Computed values

[HSE06] V_O near the SiO2/polar-face 4H-SiC interface (model 3), 3.2 Å into the amorphous SiO2 from interface 1, the Si face, (0001), of 4H-SiC against SiO2, at a site bonded to 2 Si (remark: one site in one model; one charge is only metastable; this method missed its lab check; includes rebonding): fixed-geometry +1 → 0 level above the valence-band edge of 4H-SiC = 3.27 eV, reorganization energy in the final charge state, q = +1 → 0 = 4.02 eV, offset ΔQ of the potential energy minima in the configuration coordinate diagram, +1/0 = 7.0 amu^½ Å